{"compound": "amorphous In-Ga oxide (In:Ga = 1:5)", "system": "O atom (neighbours Ga at 1.89 Å (which has 4 O), Ga at 1.90 Å (4 O), Ga at 2.02 Å (4 O); 1.98 Å from the defect) at an O vacancy (charge 0; the missing O was bonded to 3 Ga; nearest metals Ga at 1.5 Å, Ga at 1.7 Å, Ga at 1.9 Å, Ga at 3.6 Å and Ga at 3.6 Å)", "method": "r²SCAN", "remark": "not checked against measurements; a learned potential made the glass; with the core hole its sign may differ", "initial-state O 1s core-level binding energy shift relative to the O average in the defect-free film [eV]": 0.12, "O 1s binding energy shift in the initial-state approximation, relative to the same atom without the defect [eV]": 0.78}
{"compound": "clean RuAl(110)", "system": "F atom (in C4F3; bonded to C; F-C 1.31 Å; one of 2 alike) of reacted hexafluorobutadiene (split into 3 × F (on Al and Ru) and C4F3 (on Al and Ru)), surface coverage 1.00 nm⁻²", "method": "PBEsol ΔSCF on r2SCAN+rVV10 geometries", "remark": "not checked against measurements; other products may be lower", "E_B(F 1s) plus adsorbate-free surface work function, minus E_B of F bonded to C in gaseous C4F6 (F–C 1.31 Å) [eV]": -2.46}
{"compound": "a-In-Ga-O (cation ratio In:Ga = 1:2)", "system": "In atom (bonded to 5 O at 2.06 to 2.34 Å), defect-free, melt-quenched sample 5", "method": "r²SCAN", "remark": "such values missed their lab check, which had only other elements; a learned potential made the glass", "C_Q(¹¹⁵In) [MHz]": -159, "electric-field-gradient (EFG) asymmetry η": 0.35}
{"compound": "a shorted capacitor of polar (Pca21) HfO2 (001) between W(110) electrodes", "system": "8 cation planes thick, bcc W strained to fit the film, abrupt single-domain model, polarization counted from cubic fluorite, with 1/2 O added for each outermost cation at its top interface, at the bottom electrode", "method": "TASK on r2SCAN+rVV10 geometries", "remark": "the same calculation in r2SCAN+rVV10 missed its lab check; includes any change in the interface's bonding", "switching-induced shift of the electron injection barrier (P away from minus toward the electrode) [eV]": -0.55}
{"compound": "GaN(0001), with NH2 on three in four of the top Ga atoms and NH3 on the rest, after adsorbing 3.8 HCl per nm²", "system": "1.05 nm² cell", "method": "r2SCAN+rVV10", "remark": "a rebuilt layer, which a real surface needn't reach; the polar slab has an unscreened field", "valence-band maximum (VBM) of the upper half-slab on the absolute vacuum scale [eV]": -6.34, "LUMO level of the upper half of the slab relative to vacuum [eV]": -3.05}
{"compound": "reaction RhO(Cp)* → RhO* + (Cp)* on Rh(100)", "method": "rev-vdW-DF2", "remark": "this method puts whole depositions too far uphill; a bond is so stretched that an adsorbate may be little more than its pieces", "reaction energy at infinite separation of the adsorbed species [eV]": -0.25}
{"compound": "the aqueous cleavage of the Si-O bond of Si(CH3)2-O in the ring Si(CH3)2O(SiH2O) (a cluster model of a low-k organosilicate) by F⁻", "system": "3 further explicit waters, etchant at 1 mol/L, associative path", "method": "B3LYP-D4/C-PCM", "remark": "this method missed its lab check", "Gibbs free energy rise ΔG (25 °C, between the two barrier-defining points of ωB97M-V) [kJ mol⁻¹]": 39.8}
{"compound": "Si(111), with one H on each top Si atom", "system": "O atom (in C2H2F3O2; bonded to C, and to Si of the surface) of reacted CF3COOH (turned into C2H2F3O2 (with H from the slab, on Si)), coverage 0.87 per nm²", "method": "r2SCAN ΔSCF on r2SCAN+rVV10 geometries", "remark": "not checked against measurements; other products may be lower", "O 1s core-level shift (CLS) from the line of O bound to C in gas-phase CF3COOH [eV]": -2.60, "initial-state contribution to the O 1s core-level shift relative to O bonded to C in gas-phase CF3COOH [eV]": -0.15, "O 1s BE shift due to final-state effects, referenced to O bound to C in CF3COOH vapor [eV]": -2.45}